OFR2 predicts that the (001) surface of RhGa4 in P-421c (13.0 Å film) has an electron work function of 4.5 eV.
r2SCAN meta-GGA gives the (100) CuNiZrSi2 surface in I-4m2 (d_slab = 5.6 Å) an electron work function of 4.6 eV.